Calculated properties

formula & system & theory & remark & vertical displacement of CuF at 15.4 fs [Å] & vertical displacement of CuF at 30.9 fs [Å] & vertical displacement of CuF at 50.48 fs [Å] & vertical displacement of CuF at 70.04 fs [Å] & vertical displacement of CuF at 92.92 fs [Å] & vertical displacement of CuF at 122.34 fs [Å] \\
\hline
pristine Cu(111) after an uptake of 4.6 F atoms nm⁻² & recoil ejection of CuF from the surface, kick along the outward normal to the group CuF as a whole with ligands that it shared with its neighbours, which has 9 Cu-Cu and 2 F-Cu bonds to the surface and whose Cu lies 1.45 Å below the highest atom, 0.66 nm² cell at 0 K, one trajectory after a recoil of 5.387 eV & r2SCAN molecular dynamics & may be off, as the trajectory didn't conserve energy well & 0.530 & 1.02 & 1.58 & 2.06 & 2.52 & 3.03 \\